Computed values

SbScF₆ in R3̄
functional: PET-MAD-S 1.6+D3(BJ) (machine-learned potential)
remark: doubtful: it relaxed to a cell whose proportions differ from the given one's by over 8%; without LO-TO splitting
highest zone-center phonon: 542 cm-1

KNaSrSn in F-43m
functional: LDA
calculated band gap: 0.58 eV

ordered W₀.₅Mo₀.₅ in C2/m
functional: PBEsol
electron-phonon coupling constant λ: 0.335
electrons' mean free path at 300 K: 14.86 nm

Ge2TeSe4S2 in C2
functional: LDA
density of states within about 0.2 eV of the Fermi level: 0.130 states/eV per atom

MgLa₂TiO₆ in R3̄
functional: r²SCAN
lowest optical phonon at the zone centre (negative if imaginary): -28.28 cm⁻¹

chalcopyrite MgSiAs₂, -3% (110) biaxial strain
functional: PBEsol
volume: 22.7 Å³/atom

Sr₂AgAu₄Sb₃ in P4̄m2
functional: r²SCAN
density of states within about 0.2 eV of the Fermi level: 0.282 states/eV per atom

Tl₂HSBr in P4mm
functional: LDA
remark: without LO-TO splitting
highest zone-center phonon: 2450 cm-1

In₂AlN₃ in P3̄m1, +0.8% (0001) biaxial strain
functional: r²SCAN
calculated band gap: 1.53 eV

Sc2AuIn in P4/mmm, at 1 GPa
functional: BLYP
remark: doubtful
mean Fermi velocity: 3.145 10⁵ m/s

ordered MgHf₀.₅Ti₀.₅O₃ in R3, ε_[0001] = +0.75%, uniaxial
functional: r²SCAN
remark: without LO-TO splitting
highest zone-center phonon: 771 cm-1

Ti₂HfBi in P4/mmm
functional: HSE06
volume: 19.9 Å³/atom

TiPdNiSn in F-43m
functional: OFR2
formation energy: -0.48 eV/atom

MgNaAgSnS₄ in I4̄
functional: PET-OMat-S (machine-learned potential)
volume: 25.5 Å³/atom

ordered BaZn₀.₅Cd₁.₅Ge₂ in C222, constrained to the Ba₂MgCd₃Ge₄ lattice
functional: PBEsol
remark: doubtful
density of states within about 0.2 eV of the Fermi level: 0.380 states/eV per atom

ordered Sr₀.₂Ca₀.₈O in C2/m
functional: PBEsol
hole mass (harmonic mean over directions): 0.825 m_e
shear modulus (Hill average): 73.68 GPa
Young's modulus (Hill average): 180.4 GPa
Poisson's ratio (Hill average): 0.224
longitudinal speed of sound in a polycrystal: 7.354 km/s

ZrSe in P6̄m2, constrained to the ZrTe lattice
functional: r²SCAN
mean distance to the nearest neighbour: 2.928 Å
mean distance from the Se site to its 6 nearest neighbours: 2.928 Å

Ga₃AlPBi₃ in Pmm2
functional: r²SCAN
volume: 28.7 Å³/atom

TiTaW₂Si₂ in Fmm2
functional: HSE06
calculated band gap: 0.00 eV

Ga₃AlN₃P in R3m
functional: PBEsol
bulk modulus: 149 GPa

Al₂WO₆ in P3̄1m, -3.6% (0001) biaxial strain
functional: r²SCAN
lowest optical phonon at the zone centre (negative if imaginary): 282.0 cm⁻¹
mean electronic relative permittivity: 4.821
long-wavelength refractive index (mean over directions): 2.196
birefringence (extraordinary less ordinary index): 0.208

Fe₃GaZn₂ in P6/mmm
functional: BEEF-vdW
remark: not the ground state
magnetic moment: 0.00 μB/atom

SbN₉ in R3̄, under 4 GPa
functional: r2SCAN+D3(BJ)
remark: without LO-TO splitting
highest zone-center phonon: 2232 cm-1

ordered Ga₀.₂₅Al₀.₇₅P₀.₂₅As₀.₇₅ in Cm, -1.5% (010) biaxial strain
functional: r2SCAN+D3(BJ)
volume: 21.5 Å³/atom